Calculated properties

[r2SCAN+rVV10 with HSE06 band edges] Cu2SnS3(010) [Cc]/Ge(110) [Fd-3m] interface: band offset VBM(Cu2SnS3) − VBM(Ge) = -0.393 eV, band offset CBM(Cu2SnS3) − CBM(Ge) = -0.461 eV
[r2SCAN+rVV10] Re(10-11) [P63/mmc]/GeO2(10-10) [P3121] interface, fit 4: shortest nearest-neighbor distance across the interface = 2.08 Å
[a dielectric-dependent hybrid with spin–orbit coupling] Ba0.5Sr0.5ZrO3/La0.5Y0.5LuO3 interface, strained to SrZr0.25Sn0.75O3 (001) (remark: this method failed a lab check: barrier for electrons): band offset CBM(La0.5Y0.5LuO3) − CBM(Ba0.5Sr0.5ZrO3) = 1.95 eV
[r2SCAN+rVV10 with HSE06 band edges] Na2Se(110) [Fm-3m]/Si(111) [Fd-3m] interface, fit 2: band offset VBM(Na2Se) − VBM(Si) = -1.94 eV, band offset CBM(Na2Se) − CBM(Si) = -0.111 eV